First-principles data

In3Sn2 in C2/m, (110) surface, 9.2 Å film
functional: PBE
mean distance to the nearest neighbour: 3.088 Å
distance between the film's outermost nuclei: 7.871 Å
shortest distance between two atoms: 2.900 Å

H2NiO2 in P-3m1, sheet, 3 layers
functional: LDA+U
ionization energy: 3.39 eV

MgCdS2 in P3m1, (11-20)-oriented surface, 8.2 Å slab
functional: PBEsol
electron affinity: 3.88 eV

HfSiC2 in R3m, Si_i^{0} center, 28-atom simulation cell
functional: r2SCAN
theoretical widest gap near the Fermi level: 1.222 eV
theoretical gap between filled and empty levels: 0.000 eV